Simulation summary

compound & space group & system & method & remark & formation energy [eV] \\
\hline
Y₅HfN₆ & C2/m & neutral yttrium-site vacancy (site 2 of 3), pure-element reservoirs, 36-atom supercell & r2SCAN+D3(BJ)-ATM & - & 5.1 \\
Zr3CoSi3 & C2/m & neutral Zr vacancy (8-fold site), 42-atom cell, from the pure elements & HSE06 hybrid DFT & doubtful: it includes the strain energy of another functional's geometry & 4.3 \\
ordered YAs₀.₇₅Sb₀.₂₅ & Cmmm & neutral yttrium-site vacancy (next to 4 As and 2 Sb), pure-element reservoirs, 32-atom supercell & DFT (PBEsol) & - & 5.6 \\
VCr2AlB4 & Pmmm & neutral N interstitial, 32-atom cell, from the pure elements & r2SCAN meta-GGA & - & 0.3 \\
TiPt₆Ga & P4/mmm & neutral gallium-on-platinum antisite defect (next to 2 Ga, 8 Pt and 2 Ti), pure-element reservoirs, 32-atom supercell & r2SCAN+SOC & doubtful: it includes the strain energy of another functional's geometry & -0.3 \\
LiTi3O6 & R3 & neutral Li-on-Ti antisite (site 3 of 3), 40-atom cell, from the pure elements & mBEEF & doubtful: it includes the strain energy of another functional's geometry & 0.2 \\
SrAu₂In & P6₃/mmc & neutral indium-on-gold antisite defect, pure-element reservoirs, 32-atom supercell & HSE06 hybrid DFT & doubtful: it includes the strain energy of another functional's geometry & 0.5 \\
RbAgSiF₆ & P312 & neutral rubidium self-interstitial, pure-element reservoirs, 27-atom supercell & vdW-DF3-opt1 & doubtful: it includes the strain energy of another functional's geometry & -1.1 \\
Zr₂PbC MAX phase & - & neutral lead-site vacancy, pure-element reservoirs, 32-atom supercell & BEEF-vdW & doubtful: it includes the strain energy of another functional's geometry & 1.7 \\
Sc₂FeAu & P4/mmm & neutral scandium-on-iron antisite defect, pure-element reservoirs, 32-atom supercell & DFT (PBEsol) & - & 1.3 \\
CaPtPdAl2 & P4/nmm & neutral Pt-on-Al antisite (4-fold site), 30-atom cell, from the pure elements & DFT (PBEsol) & - & 0.9 \\
Ba₃LaO₄ & C2/m & neutral interstitial nitrogen, pure-element reservoirs, 32-atom supercell & r2SCAN meta-GGA & - & -0.2 \\
AuTlSb & Pna2₁ & neutral thallium-site vacancy (site 2 of 2), pure-element reservoirs, 24-atom supercell & SevenNet-l3i5 (machine-learned potential) & - & 0.3 \\
MgLaCu₂Ga₂ & C2/m & neutral lanthanum-site vacancy, pure-element reservoirs, 24-atom supercell & r2SCAN+SOC & doubtful: it includes the strain energy of another functional's geometry & 3.9 \\
TiNb₁₂Al₃ & Pmmm & neutral niobium-site vacancy (site 2 of 5), pure-element reservoirs, 32-atom supercell & r2SCAN+D3(BJ) & - & 2.5 \\
TaNb₂Rh₃ & P4/mmm & neutral tantalum-site vacancy, pure-element reservoirs, 24-atom supercell & r2SCAN meta-GGA & - & 2.0 \\